crystal  system  theory  remark  result
H-terminated Si(110) (apart from the reaction site)  band of the bend of SiH bonded to three Si (2 modes per cell) at the reacting site before the step SiH2Cl* → SiH* + HCl(g) (at two bonded surface atoms (Ge-SiH2Cl and Ge-H)), slab model with a cell area of 1.3 nm²  r2SCAN+rVV10  -  harmonic wave number of the lowest-energy mode in the band 619 1/cm; highest harmonic normal-mode frequency within the band 639 1/cm
H-covered Ge(001)-2×1  band of the antisymmetric Ge-H stretch of GeH2 bonded to two Ge (2 modes per cell) at the reacting site before the step H* + H* → H2(g) (with both atoms from the first of two neighbouring top atoms that aren't dimerised (GeH-H and GeH-H); each site atom also has an outer H), 2.6 nm² cell  r2SCAN+rVV10  -  harmonic wave number of the lowest-energy mode in the band 2097 1/cm; highest harmonic normal-mode frequency within the band 2111 1/cm; harmonic wavenumber ν̃ probed by a surface-normal electric field 2111 1/cm; harmonic frequency ω as probed by a surface-parallel IR field 2097 1/cm
α-cristobalite SiO₂(101) with a surface OCH₃ density of 4.9 nm⁻²  band of the antisymmetric deformation of CH3 bonded to O (mixed with the umbrella of CH3 bonded to O; 16 modes per cell), slab model with a cell area of 1.6 nm²  r2SCAN+rVV10  such values missed their lab check in r2SCAN+rVV10  harmonic wave number of the lowest-energy mode in the band 1482 1/cm; highest harmonic normal-mode frequency within the band 1504 1/cm; harmonic wavenumber ν̃ probed by a surface-normal electric field 1484 1/cm; harmonic frequency ω as probed by a surface-parallel IR field 1492 1/cm
β-Si₃N₄(0001) with no adsorbed species  band of the umbrella of CH3 bonded to C (mixed with the wag of CH2 bonded to C and N; 6 modes per cell) at the reacting site after the step Hf(NEtMe)4 → Hf(NEtMe)3* + NEtMe*, slab model with a cell area of 1.5 nm²  r2SCAN+rVV10  such values missed their lab check in r2SCAN+rVV10; the product may have lower forms  harmonic wave number of the lowest-energy mode in the band 1366 1/cm; highest harmonic normal-mode frequency within the band 1395 1/cm; harmonic wavenumber ν̃ probed by a surface-normal electric field 1382 1/cm; harmonic frequency ω as probed by a surface-parallel IR field 1375 1/cm